Simulation summary

According to r2SCAN+rVV10, Zn3In2Cl8 [C2/m] has an energy above the convex hull of 57 meV atom⁻¹, a cohesive energy per atom of 2.84 eV atom⁻¹ and a D_calc of 3.27 g/cm3.

At the DFT-r2SCAN level, BaPd2S4(010) [P21/m] (top layer a half layer of PdS2, then BaPdS2) shows an outward displacement of the outermost Pd atoms relative to the slab centre of -0.35 angstrom.

According to DFT-HSE06, the magnesium–aluminum complex (Mg_Sc–Al_Sc) in C-type Sc2O3 (remark: the host may rearrange around Al_Sc–Mg_Sc(+1); the host may rearrange around Mg_Sc(+1)) has a pairing energy (> 0 is attractive) for Al_Sc^× + Mg_Sc^• -> (Al_Sc–Mg_Sc)^• of 0.27 eV.

Experimentally, CuWO4 (P-1) has a density of 7.5 g/cm³ (298 K) and a formation enthalpy of -1105 kJ/mol (298 K). According to DFT-r2SCAN, monoclinic wolframite-type CuWO4 has an energy above the convex hull of 16 meV atom⁻¹, a cohesive energy per atom of 5.65 eV atom⁻¹, a D_calc of 7.93 g/cm3 and a ΔEf with SOC of -1.774 eV atom⁻¹.